Simulation summary

tetragonal ZnAl2GeN4 [I-42m] / r2SCAN+rVV10 / maximum directional lattice thermal conductivity at 300 K from the Boltzmann transport equation with r2SCAN: 85.95 W/mK
ZrMoAl [Amm2] / DFT (r2SCAN) / r2SCAN resistivity of a square wire of width 8 nm at 300 K, including any spin-orbit correction: 126.0 μΩ-cm / Drude momentum relaxation time of electrons at 300 K in r2SCAN, with any spin-orbit coupling correction included: 8.1 fs / Ziman resistivity ρ_e-ph at T = 77 K (r²SCAN plus SOC correction, if any): 16.29 μΩ-cm / plasma frequency (r2SCAN, with any SOC correction): 2.31 eV / phonon-limited (1/ρ)(dρ/dT) at T = 300 K: 0.368 % per K / resistivity anisotropy ρ_max/ρ_min (r2SCAN, with any spin-orbit correction): 1.22
orthorhombic BaAu2SiS4 [I222] / r2SCAN+rVV10 / maximum directional lattice thermal conductivity at 300 K from the Boltzmann transport equation with r2SCAN: 2.69 W/mK
hexagonal Sr2Ga3Al [P-6m2] / DFT (r2SCAN) / rigidity modulus: 35 GPa / Young's modulus E: 83 GPa
tetragonal BaPt3Si [P4mm] / DFT (r2SCAN) / theoretical E_g: 0.0 eV
monazite-type bismuth phosphate [P21/c], element: O, site: O3 / BSE on r2SCAN / E_CBM − E_peak for the first O K-edge XANES peak (BSE): 0.4 eV / oxygen K-edge XANES linear dichroic signal: 2.74 Mb
Mn7F16 [R-3] / DFT (r2SCAN) / average volume per atom: 14 Å³/atom
K3Mn2F7 [I4/mmm] / hybrid DFT (HSE06) / theoretical E_g: 4.9 eV
monoclinic Ag2SnTe2S [Cc] / HSEsol / magnetization M: 0.0 Bohr magnetons per atom
α2-Ti3Ga / DFT (r2SCAN) / second-highest principal plasma energy divided by the highest: 0.60 / flat-surface solar absorptance: 41 % / visible light transmittance of a film 10 nm thick: 21 % / plasmonic figure of merit −ε′/ε″ at 633 nm: 0.00 / reflectivity at 633 nm: 54 % / reflectance contrast between polarisations at 633 nm: 1 points
monoclinic AgMg2InS4 [Cm] / Boltzmann equation in r2SCAN / off-diagonal share of κ_lat at 300 K with the r2SCAN meta-GGA: 7.70 % / lattice thermal conductivity anisotropy ratio κ_max/κ_min at 300 K (BTE, r2SCAN): 2.23 / minimum principal component of κ_ph(300 K) from the BTE at the r²SCAN level: 1.15 W/mK / mode-averaged phonon linewidth normalized by frequency at 300 K with the r2SCAN meta-GGA: 3.1 % / orientation-averaged phonon thermal conductivity at 300 K from r²SCAN Boltzmann transport calculations: 1.80 W/mK
Sc4OsPt3 [P4/mmm], (214) surface / DFT (r2SCAN) / work function φ: 3.5 eV
rhombohedral Na4Cu3FeO8 [R-3m] / Boltzmann equation in r2SCAN+U / mean phonon Γ/ω at 300 K (r2SCAN+U BTE): 1.13 %
tetragonal Y2ZnO2 [I4/mmm] / isotropic Eliashberg theory in r2SCAN / isotropic Migdal–Eliashberg critical temperature: 0.0 K
4H-tin disulfide / r2SCAN+rVV10 / maximum directional lattice thermal conductivity at 300 K from the Boltzmann transport equation with r2SCAN: 16.00 W/mK
tetragonal Ca3Fe2Zr2SiO12 [I41/acd] / r2SCAN, with HSE06's ε∞ / static dielectric constant ε_0: 14